DFT results

[r²SCAN] InBiLi4O6 [P2/c]: magnetic moment per atom = 0.00 Bohr magnetons per atom
[r2SCAN+rVV10] Cd14SnTe16 [P-42m], (103) surface: surface formation energy = 0.42 J/m^2
[r2SCAN+rVV10, against HSE06's band edges] Be3CdSe4 [I-42m], As incorporated on the Se sublattice: trap depth of the deepest defect level, relative to the nearest band edge = 1.19 eV, acceptor ionisation energy (E_A − E_V) = 1.19 eV, classical capture barrier = 2.54 eV, acceptor PL peak energy = 1.96 eV
[HSE] SnIn2ZnO6 [R3]: theoretical bandgap energy = 2.89 eV
[r²SCAN] Cd2Os2Ti3 [I4/mmm] (remark: the magnetic order is undecided): maximum magnetic moment on an individual atom = 0.33 μ_B, saturation magnetisation μ_0M_s = 0.00 T, absolute value of the spin polarization at E_F = 0.00 %, energy gain of the FM state over the most stable alternative spin configuration = -2 meV per magnetic atom
[r²SCAN] Ga2MgGeN4(1 2 0) [Pmn21]: surface formation energy = 1.87 J/m^2
[r²SCAN] hexagonal NiSrO3 [P63/mmc]: volume = 11.9 Å³/atom
[r2SCAN+rVV10] GeSeO6Te [P213]: magnetic moment per atom = 0.00 Bohr magnetons per atom